DFT results

Y$_3$AsO$_6$ (space group Cmc2$_1$)
functional: r²SCAN
m$_e$*: 2.50 m_e

Mo$_2$VTa$_3$ (space group P4/mmm)
functional: r²SCAN
bare Drude plasma energy: 4.76 eV
lowest of the three principal unscreened plasma energies: 3.55 eV
first (lowest) plasmon energy: 11.08 eV
Q$_{LSP}$ (−ε′/ε″) at 633 nm: 0.05
solar absorptance at zero transmittance: 36 %
fraction of daylight transmitted by a 10-nm-thick film: 24 %

Nb$_3$PuBa$_4$O$_{12}$ (space group Im$\bar{3}$m)
functional: r2SCAN+U
formation energy per atom: -3.22 eV atom⁻¹

Zr6RuSe2 (space group P-62m)
functional: r²SCAN
bare Drude plasma energy: 3.51 eV
lowest of the three principal unscreened plasma energies: 2.30 eV
first (lowest) plasmon energy: 19.02 eV
Q$_{LSP}$ (−ε′/ε″) at 633 nm: 0.15
solar absorptance at zero transmittance: 39 %
fraction of daylight transmitted by a 10-nm-thick film: 20 %